DFT results

When MgAl2C2 (P63/mmc, No. 194) is calculated with r2SCAN, the static dielectric constant used in the polaron calculation is 21.2.
We ran r2SCAN on KSrP (Pnma) and found that its static dielectric constant used in the polaron calculation is 11.2.
When KYSe2 (R-3m, No. 166) is calculated with r²SCAN+rVV10, the static dielectric constant used in the polaron calculation is 10.9.
We ran r2SCAN on Cu2CdBr4 (I-4, No. 82) and found that its static dielectric constant used in the polaron calculation is 7.1.